DFT results

(110) surface of molybdenum carrying 0.9 Cl per nm² on the terrace, etch step *MoCl4 + *Cl → MoCl5(g) (the Mo is an adatom, and takes Cl from the terrace), 1.12 nm² surface cell; r2SCAN+rVV10 (remark: not checked against measurements; the open-shell product is less sure); reaction energy to the separated products: 8.25 eV
amorphous HfO$_2$ film surface with an areal OH density of 6.7/nm², reaction O-H* + Ru(EtCp)2 → O-Ru(EtCp)* + EtCpH (Ru(EtCp)2 = bis(ethylcyclopentadienyl)ruthenium) at a full inhibitor layer of acetic acid (bound by AcOH + OH* → C2H3O2* + H2O; 6.7 per nm²), less one molecule per cell,, 1.19 nm² supercell; HSE06-D3(BJ)//r2SCAN+rVV10 (remark: not checked against measurements; a surface atom is drawn up, over an unknown barrier; one patch of a glass that a learned potential made; other bonds change too); final-state energy with products adsorbed, relative to reactants at infinite separation: 1.66 eV; overall reaction energy, separated reactants to separated products: 2.65 eV
(110)-oriented tungsten with a clean surface, etch step XeF2(g) → F (on 1 W) + XeF (on 3 W) (XeF2 breaking its Xe-F bond), 1.13 nm² surface cell; RPBE//r2SCAN+rVV10 (remark: not checked against measurements); reaction energy from the separated reactants to the product: -2.58 eV
the reaction AlH(hfac)* → AlH* + hfac* on Ir(111), hfac: hexafluoroacetylacetonate; RPBE//rev-vdW-DF2 (remark: this method puts whole depositions too far uphill; a bond is so stretched that an adsorbate may be little more than its pieces); reaction energy with each species adsorbed separately: 1.56 eV
reaction TiCp(NH)Cl3* → TiCpCl3* + NH* on N/Ti-terminated TiN(100); RPBE//rev-vdW-DF2 (remark: this method puts whole depositions too far uphill); reaction energy with each species adsorbed separately: 1.03 eV
elementary step SiI$_2$OCH(CH$_3$)$_2$* + * → SiIOCH(CH$_3$)$_2$* + I* on C54-TiSi$_2$(111) with Si termination; RPBE//rev-vdW-DF2 (remark: not checked against measurements); reaction energy with each species adsorbed separately: -0.22 eV
Pt(111), with a quarter layer of O in fcc hollows (2×2), reaction RuCp2 → C10H9Ru* + H* (dissociative adsorption), 1.07 nm² surface cell; RPBE//r2SCAN+rVV10 (remark: not checked against measurements; its electronic state is in doubt); reaction energy relative to the separated reactants: 0.90 eV; reaction energy at the most stable site found, from separated reactants to product: 0.52 eV
fluorinated monoclinic ZrO2(-111), with 18.0 F per nm², etch step *ZrF5 + *O + HF(g) + H2O(g) → *ZrF5-F + *O-H + H2O(g) (HF splitting its H-F bond over ZrF5 and O, with H2O as the proton's relay), 1.33 nm² cell; rev-vdW-DF2//r2SCAN+rVV10 (remark: not checked against measurements; other bonds change too; the product is barely a minimum; the product isn't quite the equation's; the surface is metastable, as it has a lower form); energy of the adsorbed product state with respect to the separated reactants: -0.47 eV; energy to desorb the gaseous product: 0.69 eV
HfHNCl* → HfHN* + Cl* on Hf/N-terminated HfN(100); RPBE//rev-vdW-DF2 (remark: this method puts whole depositions too far uphill; the program warned about an electronic state); reaction energy with each species adsorbed separately: 0.44 eV
clean (111) facet of Cu, reaction HCOOH → CHO2* + H* (by C-H scission), 0.88 nm² supercell; optB88-vdW//r2SCAN+rVV10 (remark: not checked against measurements); final-state energy with products adsorbed, relative to reactants at infinite separation: 0.05 eV
Cl-transfer step from adsorbed ZnCl$_2$ to the Ni(111) surface, ZnCl$_2$* → ZnCl* + Cl*; r2SCAN+rVV10//rev-vdW-DF2 (remark: this method puts whole depositions too far uphill); reaction energy with each species adsorbed separately: -0.48 eV
β-Si$_3$N$_4$(0001) with 6.0 × 10¹⁴ NH$_2$/cm² and 6.0 × 10¹⁴ NH/cm², etch step (*N)2(*NH)Si(SH) + HF(g) + H2O(g) → (*N)2(*NH)SiF + H2O(g) + H2S(g) (HF replacing SH, with H2O as the proton's relay), 1.50 nm² surface cell; HSE06-D3(BJ)//r2SCAN+rVV10 (remark: not checked against measurements); overall reaction energy (isolated reactants to isolated products): -0.71 eV; energy change on forming the adsorbed products from the separated reactants: -1.37 eV; desorption energy E$_{des}$ of both gas-phase products: 0.66 eV
F-transfer step from adsorbed CF$_3$C(O)O to the Ru(0001) surface, CF$_3$C(O)O* → CF$_2$C(O)O* + F*; r2SCAN+rVV10//rev-vdW-DF2 (remark: not checked against measurements); reaction energy with each species adsorbed separately: -0.54 eV
the reaction Zn(Me-amd)* → Zn* + Me-amd* on Rh(111), Me-amd: N,N'-dimethylacetamidinate; r2SCAN+rVV10//rev-vdW-DF2 (remark: this method puts whole depositions too far uphill; the slab's lower magnetic state isn't used); reaction energy with each species adsorbed separately: -0.16 eV
the reaction Ta(NH2)Br3* + H* → Ta(NH2)Br2* + HBr* on N-terminated ε-TaN(10-11); RPBE//rev-vdW-DF2 (remark: this method puts whole depositions too far uphill); reaction energy with each species adsorbed separately: 1.81 eV
Co(CH$_3$N(CH$_3$)CH$_2$CHN(CH$_3$)CH$_3$)Cl$_2$* dissociation to CoCl$_2$* and CH$_3$N(CH$_3$)CH$_2$CHN(CH$_3$)CH$_3$* on Si-terminated CoSi$_2$(111); r2SCAN+rVV10//rev-vdW-DF2 (remark: this method puts whole depositions too far uphill; a bond is so stretched that an adsorbate may be little more than its pieces); reaction energy with each species adsorbed separately: -0.54 eV
a-SiOCN containing 11 at.% H (Si$_{40}$O$_{40}$N$_{18}$C$_{10}$H$_{14}$ cell), reaction Si-C + H2 → Si-H + H-C of one molecule with one Si-C bond, at one 1.93 Å bond picked as typical, with the attacked Si bonded to 1 O, 1 N and 2 C, and the leaving C to 4 Si at angles of 102°, 107° and 113° to the bond; r2SCAN on r2SCAN+rVV10 geometries (remark: the same calculation in r2SCAN+rVV10 missed its lab check on reaction energies; the glass is a bond-switching model); reaction energy ΔE referenced to the isolated molecule and the bare glass, negative if favorable: 1.23 eV
a-AlN, reaction Al-N + HBr → Al-Br + H-N of one molecule with one Al-N bond, representative scissile bond of 1.87 Å, attacked Al center 4-fold coordinated by N, departing N 3-fold by Al, angled 110° and 114° from that bond; r2SCAN+rVV10 (remark: this method missed its lab check on reaction energies; a learned potential made the glass; other bonds change too; the search is unsure in glasses with a metal; the molecule falls apart with no barrier; the attacked bond doesn't fully break); reaction energy ΔE referenced to the isolated molecule and the bare glass, negative if favorable: 3.39 eV
the reaction CNH* → NH* + C* on Ru/Si-terminated CsCl-type RuSi(110); r2SCAN+rVV10//rev-vdW-DF2 (remark: not checked against measurements); reaction energy with each species adsorbed separately: -0.04 eV
TiF$_2$* → TiF* + F* on Si/Ti-terminated Ti$_5$Si$_3$(0001); rev-vdW-DF2 (remark: this method puts whole depositions too far uphill; the program warned about an electronic state); reaction energy with each species adsorbed separately: -0.31 eV
reaction Al(C2H5)2(Cp)* → Al(C2H5)(Cp)* + C2H5* on Al-terminated Al3Ti(110); RPBE//rev-vdW-DF2 (remark: this method puts whole depositions too far uphill); reaction energy with each species adsorbed separately: -0.47 eV
AlH(CH$_3$)Cl(a) → Al(CH$_3$)Cl(a) + H(a) on the Al-terminated (100) face of RuAl; r2SCAN+rVV10//rev-vdW-DF2 (remark: this method puts whole depositions too far uphill); reaction energy with each species adsorbed separately: 1.03 eV
amorphous SiO$_2$ film surface with an areal OH density of 4.1/nm², reaction OH* + Hacac → acac* + H2O (Hacac = acetylacetone (enol)), 1.45 nm² supercell; optB88-vdW//r2SCAN+rVV10 (remark: not checked against measurements; one patch of a glass that a learned potential made; the slab has a lower form); final-state energy with products adsorbed, relative to reactants at infinite separation: -0.13 eV; overall reaction energy, separated reactants to separated products: 0.32 eV; ΔE$_{des}$ (gaseous product): 0.45 eV
Ge(100)-(2×1), with one Cl on each dimer atom, etch step (*Ge)2(*GeCl)GeCl → the surface without it + GeCl2(g) (GeCl2 leaving, with its neighbour's Cl), 1.28 nm² cell; rev-vdW-DF2//r2SCAN+rVV10 (remark: r2SCAN+rVV10 missed its lab check on desorption; for the first to leave a perfect terrace); reaction energy to the separated products: 2.65 eV